Computed values

At the r²SCAN+rVV10 level, HfI4 adsorbed on clean Mo(110) (1.12 nm² supercell) shows a shortest distance from the molecule's Hf to the surface's Mo of 2.73 Å, a shortest distance from the molecule's I to the surface's Mo of 2.81 Å, a relative lengthening of the molecule's most elongated Hf-I bond upon adsorption of 19 % and a net Bader charge on the adsorbed molecule of -0.82 e.